Computed values

In-doped wurtzite Zn0.67Mg0.33O with In on 12.5% of cation sites and charge-compensating vacancies on 6.25% of cation sites, fully relaxed, one Zn23Mg16In6O48 SQS, lowest unconstrained polarization switching pathway found for 48 f.u. by r²SCAN+rVV10 (remark: not checked against measurements; the path passes a structure below both polar states) => polarization switching barrier 2.2 meV per formula unit
Zn and Ti co-doped wurtzite AlN (16.7% and 16.7% of cation sites, respectively), (0001) film, ε_xx = ε_yy = +1%, single SQS cell (Al32Zn8Ti8N48), lowest unconstrained switching pathway found, 48 f.u. switched by HSE06 on r²SCAN+rVV10 geometries (remark: not checked against measurements) => polarization switching barrier 74.4 meV per formula unit